First-principles data

| Compound | Space group | Theory | Crystal density [g/cm3] | avg. NN distance r<sub>NN</sub> [Å] | Unit cell dimension a [Å] | c-axis length [Å] | Average Ge-site bond length (4 nearest neighbors) [Å] |
|---|---|---|---|---|---|---|---|
| AlGeP | P3m1 | r²SCAN | 3.388 | 2.377 | 3.917 | 9.634 | 2.422 |